Formula	Space group	System	Method	Remark	Result
orthorhombic hafnium oxide (HfO2)	Pca2_1	N incorporated on the O sublattice neighboring an interstitial H atom, charge -1, spin 1/2, on the O site with 3 Hf at a mean 2.10 Å, about C1 symmetry, nucleus: H with 1 N at 1.02 Å and 2 Hf at 2.37 to 2.41 Å, part of the defect, 2.76 Å from the atom with the most spin	hybrid DFT (HSE06)	this charge is never the stable one; the electron may be partly the host's own	¹H A-tensor principal component of least magnitude -0.05 MHz; ¹H principal hyperfine coupling constant (intermediate in magnitude) -0.48 MHz; ¹H HFC Azz (principal value of largest magnitude) 4.05 MHz
Ca-Ta co-doped m-HfO2 (P21/c), 6.25 cat% Ca and 12.5 cat% Ta	-	σ = 0, single SQS configuration, Hf26Ta4Ca2O64	DFT-LDA	not checked against measurements	total energy difference with respect to the polar Pca2_1 polymorph -63.0 meV per formula unit
single Ti atom adsorbed on free-standing monolayer 2H-WSe2 under −2% biaxial strain	-	-	rev-vdW-DF2	the same atoms are lower as another defect; such values missed their lab check	donor level (+/0) above Ev 0.67 eV; donor level (+/0) below Ec 0.87 eV; vacuum-referenced (+1/0) charge transition level -4.56 eV; acceptor level (0/-) above Ev 1.63 eV; acceptor level (0/-) below Ec -0.08 eV; vacuum-referenced (0/-1) charge transition level -3.61 eV
SiO2 on strained Si0.75Ge0.25(001), lattice-matched in-plane to Si	-	Si dangling bond (backed by two Si and one Ge, a centre of the Pb family) with added F near the interface, d_int = 0.9 Å (in Si0.75Ge0.25, from interface #1)	HISS	one site in one model; shallow levels aren't counted; a lower structure may be missing	sole stable charge state within the Si0.75Ge0.25 band gap 0.00 e
solution-phase (water) cleavage of the Si–C bond in the SiC or SiCO model cluster SiF3–CH2SiH3 by two HF	-	3 additional explicit water molecules, 1 M preassociated etchant, associative pathway	PBE0-D3(BJ)/SMD//B3LYP-D4	this method missed its lab check	relative Gibbs energy of the pre-reactive complex (25 °C, separated reactants as zero) 29.1 kJ mol⁻¹; ΔG at 25 °C from the separated reactants to the first transition state (Si–F bond formation with hydrogen transfer) 45.5 kJ mol⁻¹; Gibbs free energy of the intermediate (adduct) relative to the separated reactants at 25 °C 34.5 kJ mol⁻¹; Gibbs energy of the second transition state relative to the separated reactants, Si–F forms, Si–C breaks and H transfer, 25 °C 140.7 kJ mol⁻¹; G(product complex) − G(separated reactants) at 25 °C -71.3 kJ mol⁻¹
bixbyite In2O3	Ia-3	Mg incorporated on the In sublattice, In site in a shell of 6 O, mean radius 2.19 Å, charge states 0 and -1 with net moments of 1 μB and 0 μB respectively, the -1 state being metastable	HSE06 + one-dimensional multiphonon theory	the same atoms are lower as another defect; such values missed their lab check badly, and real capture can be far faster	σn(T = 300 K) for direct multiphonon capture of an electron at a defect of charge 0 2.2e-18 cm²; σn(T = 150 K) for direct multiphonon capture of an electron at a defect of charge 0 2.5e-18 cm²; σn(T = 450 K) for direct multiphonon capture of an electron at a defect of charge 0 1.9e-18 cm²; nonradiative electron capture coefficient at 300 K, direct multiphonon emission, for a center initially in charge state 0 5.5e-11 cm³/s; thermal activation energy of σn near 300 K, electron capture at q = 0 -0.01 eV
a Ga dangling bond (backed by three N) near the interface of SiO2 on the polar faces of GaN	-	0.7 Å into the GaN from interface 1, the Ga face, (0001), of GaN against SiO2, total charge 0, reaction: Ga• + H2S → Ga-SH + H	r2SCAN + harmonic transition-state theory	one path at one site in one model; a route with other bond changes is lower; the released atom ends up bonded, not free; more than one step, with one saddle converged; only H's modes are counted, with one too many at the saddle; no tunnelling; not checked against measurements	deuterium kinetic isotope effect (kH/kD) on the forward rate constant at 125 °C 1.0; deuterium kinetic isotope effect (kH/kD) on the forward rate constant at 400 °C 1.0; kH/kD for the reverse reaction at 125 °C 2.4; kH/kD for the reverse reaction at 400 °C 1.5
a shorted capacitor of polar (Pca21) Hf0.5Zr0.5O2 (001) between Ti-ended TiN(111) electrodes	-	8 cation planes thick, ordered alloy, rock-salt TiN strained to fit the film, abrupt single-domain model, polarization counted from cubic fluorite, polarized from bottom to top, with one O moved from the film's outermost layer into the electrode at the top interface, one per 79 Å², neutral cell	PBEsol with a finer k-mesh on r2SCAN+rVV10 geometries	the same calculation in r2SCAN+rVV10 missed its lab check; an electrode reconstructed; the defect may be spread over several sites; the film became distorted at an interface	energy to transfer that O atom into the electrode 0.32 eV
amorphous In-Ga-Zn oxide (In:Ga:Zn = 3:1:1)	-	O atom (bonded to 3 In at 2.07 to 2.17 Å), defect-free, quenched sample 8	DFT (r2SCAN)	such values missed their lab check; a learned potential made the glass	C_Q (e²qQ/h) of ¹⁷O 4.24 MHz; asymmetry ηQ of the quadrupole coupling tensor 0.60
otherwise clean (11-20)-oriented InN surface	-	reaction CH3* → CH2* + H* (decomposition of an adsorbed fragment; the group's H moves to a surface N atom that is three or more bonds from its site, and its C atom bonds to a surface In atom that is two bonds from its site) at two bonded surface atoms (In-CH3 and N-H), surface supercell of 1.40 nm²	transition-state theory on r2SCAN+rVV10	this method missed its lab check on barriers	log10(k/s⁻¹) at 400 °C 3.3; log10(k/s⁻¹) at 550 °C 5.0; log10(k/s⁻¹) at 700 °C 6.3
SiO2	P42/mnm	rutile-type structure, in tension along [110], other stresses relaxed	DFT (r2SCAN)	past the first instability in r2SCAN	transverse strain perpendicular to the loading direction and to [001] at 5% tensile strain 0.5 %; transverse strain perpendicular to the loading direction and to [001] at 7.5% tensile strain 0.9 %; transverse strain perpendicular to the loading direction and to [001] at 10% tensile strain 1.3 %; transverse strain perpendicular to the loading direction and to [001] at 12.5% tensile strain 1.9 %; transverse strain perpendicular to the loading direction and to [001] at 15% tensile strain 2.5 %; transverse strain perpendicular to the loading direction and to [001] at 17.5% tensile strain 3.1 %
V_O with 2 added H near the a-ZrO2/a-SiO2 interface	-	0.3 Å into the a-ZrO2 from interface 1	hybrid DFT (HSE06)	one site in one model; a lower structure may be missing; the passivant doesn't stay bonded at the defect; binding against interstitial H probably comes from the glass's unlike sites, not an attraction; a nearby site is lower; a lower state of another sort isn't counted; an unsure charge correction; not checked against measurements	binding energy, positive = bound, referenced to 2 separate H interstitial atoms 4.0 Å into the amorphous SiO2, at EF = E_mid(a-ZrO2) 1.23 eV